Computed values

hydrogen-terminated Si(110) surface, reaction Si(SiH3)4(g) + H* → Si(SiH3)3* + SiH4(g) (exchange with a surface group; the two bonds swap partners) at a surface Si atom, 1.25 nm² cell by r²SCAN+rVV10 => length of the new Si-Si bond in the product 2.38 Å